Computed values

r2SCAN+rVV10 gives the band of the rock of CH3 bonded to Si (the highest in wavenumber of 3 such; 3 modes per cell) at the reacting site after the step Hf-O-H* + SiMe3(NMe2) → Hf-O-SiMe3* + HNMe2 (earlier: HfCl4 binds at O-H and loses Cl as HCl, then H2O replaces the grafted group's Cl with OH, releasing HCl (three times)) on Q³ α-cristobalite SiO₂(101) surface (4.9 SiOH nm⁻²) (supercell cross-section 1.6 nm²) (remark: such values missed their lab check in r2SCAN+rVV10; the product may have lower forms) a min. harmonic freq. in the band of 850 cm^-1, a harmonic vibrational frequency of the band's highest mode of 868 cm^-1, a harmonic wavenumber ν̃ probed by a surface-normal electric field of 867 cm^-1 and a band position (harmonic, electric vector parallel to the surface) of 857 cm^-1.
r2SCAN+rVV10 predicts that the reaction N(surface) + 3/2 F2(g) → 3 F(surface) + 1/2 N2(g) on AlN(0001), with three F for every four top Al atoms, after replacing 1.0 N per nm² by 3 F each (1.00 nm^2 surface supercell) (remark: not checked against measurements; a rebuilt layer, which a real surface needn't reach; the polar slab has an unscreened field) has an average reaction energy from zero to this coverage of -12.02 eV.
r2SCAN+rVV10 predicts that the reaction SiCl4(g) + H* → SiCl3* + HCl(g) (exchange with a surface group; the two bonds swap partners) at a surface Si atom on Si(001)-(2×1)-H surface (periodic surface cell, 2.36 nm²) (remark: not checked against measurements) has an E_a from the adsorbed state of 2.03 eV, an apparent activation energy (TS relative to the separated reactants) of 1.73 eV, an activation energy of the reverse reaction starting from the adsorbed products of 1.44 eV and an overall activation energy, largest rise from any state to a later one, with desorption included of 2.03 eV.
HSE06 + transition-state theory with r2SCAN prefactors gives interstitial Cl in non-crystalline In-Ga oxide of metal ratio In:Ga = 1:2 (average over sites) (remark: a learned potential made the glass; not checked against measurements; a lower hop is often missed; one hop doesn't show how mobile it is) a lg of the lowest-barrier Cl migration-hop rate in s⁻¹, charge -1, at 100 °C of -6.7, a lg of the lowest-barrier Cl migration-hop rate in s⁻¹, charge -1, at 250 °C of -1.1 and a lg of the lowest-barrier Cl migration-hop rate in s⁻¹, charge -1, at 400 °C of 2.1.
RPBE at r2SCAN's lattice predicts that N on O's site next to Zn on Ga's site in beta-Ga2O3 (C2/m) (charge +2, at a 4-fold site of Ga and a 3-fold site of O, C1 symmetry, local vibrational mode: the only one, mainly a stretch of O-N) (remark: its lab check passed, but had no case like this) has a vibrational frequency in the harmonic approximation of 1284 cm^-1.
r2SCAN+rVV10 predicts that the reaction In(tfac)2* + F* + Htfac(g) → In(tfac)3* + HF(g) (tfac = trifluoroacetylacetonate) at a top In atom (originally bonded to 3 O and 3 F) on fluorinated bixbyite In2O3(111), with 3.4 F per nm² (1.78 nm² cell) (remark: not checked against measurements; a state may be metastable) has a ΔE_rxn for the ligand-uptake step of 1.58 eV.
DD-PBE0 on HSE06 geometries gives a Cd-on-Hf substitution (Cd_Hf) in monoclinic hafnium dioxide (charge -1, spin 1/2, about C1 symmetry, nucleus: Hf with 7 O at 2.08 to 2.16 Å, 2.08 Å from the atom with the most spin) (remark: this charge is never the stable one; the isotropic part lacks core polarization) an A_iso(¹⁷⁷Hf) of -21.5 MHz and a ¹⁷⁷Hf dipolar HFC A_dip (A∥ = A_iso + 2A_dip) of 0.55 MHz.
r2SCAN predicts that an extra Ir atom in hydrogenated amorphous silicon, with 10% H (charge 0, mean over cells) (remark: not checked against measurements; a learned potential made the glass; a lower path may be missing; a saddle is unconfirmed) has an E_m for migration 10 Å away from the lowest-energy site of 2.29 eV.
rev-vdW-DF2 predicts that the reaction chd* → cyclo[CH2CHCHCHCHCH]* + H* on Mo(110) precovered with 2.3 acac per nm² (1.75 nm² cell, acac: acetylacetonate, chd: 1,3-cyclohexadiene) (remark: this method missed its lab check on clean surfaces' barriers; the layer has a lower arrangement that the search missed; the clean surface's cell may differ in width) has a coverage-induced shift of the transition-state energy from its clean-surface value, both relative to the gas phase of 1.16 eV.
r2SCAN+rVV10 gives a C atom (in C8H23HfN4; bonded to 2 H and N, and to C of the surface) of reacted Hf(NMe2)4 (split into C8H23HfN4 (on C) and H (on C)) on bare diamond(100), with symmetric dimers (2×1) (coverage 0.99 per nm²) (remark: other products may be lower) a shortest C–H bond length of 1.09 angstrom, a d_max(C–H) of 1.10 angstrom, an interatomic distance between bonded C and N atoms of 1.52 angstrom, a d(C–C) to the surface of 1.53 angstrom and a vertical offset Δz from the highest non-H atom of the pre-adsorption surface of 1.5 angstrom.
r2SCAN predicts that a Cr-on-Hf substitution (Cr_Hf) in ordered Hf₀.₅Zr₀.₅O₂ (Pc) (μ_tot(q = 0) = 2 μB, μ_tot(q = -1) = 3 μB) (remark: such barriers missed their lab check, and real ones can be far lower) has a ΔE_b for electron capture, q = 0 (classical, from potential energy curves along the configuration coordinate) of 0.81 eV and a Marcus activation energy for electron capture by the defect in charge state 0 of 0.97 eV.
LAK on r2SCAN geometries predicts that a Ga atom (bonded to 4 O at 1.80 to 1.87 Å) in amorphous indium-gallium oxide (1:5 In:Ga) (defect-free quenched configuration #3) (remark: such values missed their lab check; a learned potential made the glass) has a ⁷¹Ga quadrupole coupling constant (C_Q) of -23.0 MHz.
r2SCAN gives an O atom (bonded to 4 In; 3.88 Å from the defect) at an O vacancy (charge +2; the missing O was bonded to 1 In, 1 Ga and 1 Zn; nearest metals In at 2.1 Å, Ga at 2.1 Å, Zn at 2.4 Å, In at 3.2 Å and Ga at 3.3 Å) in amorphous oxide with a metal composition of In:Ga:Zn = 3:1:1 (remark: not checked against measurements; a learned potential made the glass; without the cell's charged background, about 0.2 eV higher per unit of positive charge; with the core hole its sign may differ) an initial-state O 1s core-level shift (CLS) from the mean O binding energy in the defect-free film of 0.34 eV and an O 1s binding energy shift in the initial-state approximation, relative to the same atom without the defect of 0.12 eV.
RPBE gives a single Mo adatom on Ir(111) with a quarter monolayer of S (remark: not checked against measurements; the adatom is metastable, as it's lower once it enters or rearranges the surface; it may sink or react before it hops; the added element's arrangement is assumed) a ΔE_hop, easy direction of 0.911 eV.
rev-vdW-DF2 predicts that an ordered monolayer of the phosphonic acid C11H23O3P (R-PO(OH)2 → RPO3H* + H*, R = undec-10-enyl, H* on a surface anion) on pristine (101̄0) face of GaN (grafting density 3.04 molecules/nm², 1 per simulation cell) (remark: this kind of calculation missed its lab check; such tilts were far too large; protons moved, so the layer isn't quite the equation's product) has an off-normal tilt of the molecular chains of 58 deg.
r2SCAN gives interstitial O near the interface of amorphous HfO2 on amorphous In3GaZn2O8 (4.3 Å into the amorphous In3GaZn2O8 from interface 2, bonded to 2 In + 2 Zn at charge +2, bonded to 3 In + 1 Zn at charge -2) (remark: one site in one model; includes a wider rearrangement of the stack; not converged with the cell's size; the same calculation in HSE06 missed its lab check) an effective electron correlation energy, U_eff, of the defect in charge state -1 of -0.33 eV.